DFT results

With DFT (r2SCAN), we obtain for AgCd3 (space group Fm-3m) a V/N of 20 Å³ per atom.